Task: estimate the DFT-r2SCAN result for Mn5Co4Ru (#123).
Answer: elastic stiffness C11 319 GPa, elastic stiffness C12 143 GPa, elastic stiffness C13 148 GPa, elastic stiffness C33 287 GPa, elastic stiffness C44 141 GPa and elastic stiffness C66 138 GPa

Q: What does r2SCAN+rVV10 give for Rb4Pu3HfS8 (R-3m)?
A: The calculated band gap in the semiconducting spin channel is 2.79 eV.

Q: What does DFT-r2SCAN give for Sc6AgTe2 (#189)?
A: The (ρλ)_max (worst transport axis) is 64.9 ×10⁻¹⁶ Ω m² and the spin polarisation of the current is 18 %.

Q: What does r2SCAN+U give for La2FePtO6 (#2)?
A: The CBM effective mass is 1.70 m₀.

Q: What does r2SCAN+U give for BaDyFe2O5 (#51)?
A: The net magnetic moment excluding 4f moments is 0.00 μB per formula unit.

Task: estimate the r2SCAN+U result for MgV2O4 (P1).
Answer: formation energy per atom -2.65 eV per atom

Q: What does r2SCAN+U+rVV10 give for PuVCl5 (#11)?
A: The magnitude of ms(Pu) with SOC is 4.52 μB and the magnitude of ms(V) with SOC is 2.49 μB.

Q: What does DFT-r2SCAN give for Co6Al19 (#12)?
A: The elastic stiffness C44 is 52.0 GPa, the elastic stiffness C55 is 87.8 GPa, the elastic stiffness C66 is 61.5 GPa, the elastic stiffness C15 is 11.4 GPa, the elastic stiffness C25 is 6.5 GPa and the elastic stiffness C35 is -2.0 GPa.

Task: estimate the r2SCAN with spin–orbit coupling result for Li2CdW2O8 (#2).
Answer: energy separation of the spin-split valence bands 0.00 meV, valence-band spin-splitting coefficient α 0.00 eV Å, energy separation of the spin-split conduction bands 0.00 meV and CB spin-splitting coefficient α 0.00 eV Å

Task: estimate the DFT-r2SCAN result for DyCoIn5 (#123).
Answer: elastic shear modulus 41.8 GPa, Young's modulus 106 GPa, Poisson coefficient 0.27, ρ_calc 8.63 g/cm³, bulk modulus (K) 77.8 GPa and elastic anisotropy index Aᵁ 0.06

Q: What does r2SCAN with spin–orbit coupling give for BaCeAg2Cl8 (P-1)?
A: The energy separation of the spin-split valence bands is 0.00 meV, the valence-band spin-splitting coefficient α is 0.00 eV Å, the energy separation of the spin-split conduction bands is 0.00 meV and the CB spin-splitting coefficient α is 0.00 eV Å.

Q: What does DFT-r2SCAN give for Ba2LaF6 (#71)?
A: The rate of change of the band gap with pressure is -17.1 meV/GPa, the calculated dE_g/d ln V is 1.17 eV, the calculated volume deformation potential of the minimum direct band gap is -1.15 eV, the logarithmic volume derivative of the magnetic moment is 0.00 and the bulk modulus (K) is 68.3 GPa.